tetragonal Sr₂CrTaO₆ (I4/m, no. 87) / HSE06 hybrid DFT (remark: not the ground state) / highest spin moment of any atom: 2.807 μ_B / optical transition energy (median): 9.713 eV
Cs4RhO4 (C2/m) / DFT (PBEsol) / highest spin moment of any atom: 1.527 μ_B
rhombohedral Zn₂CrAl₃O₈ (R3̄m, no. 166) / PBEsol+U / highest spin moment of any atom: 2.705 μ_B
trigonal Cr₂Al (P3̄m1, no. 164), 120° magnetic spiral / DFT-LDA / highest spin moment of any atom: 0.000 μ_B [measured: Cr2Al (I4/mmm): ordered moment 0.9 μB (for Cr, neutron diffraction)]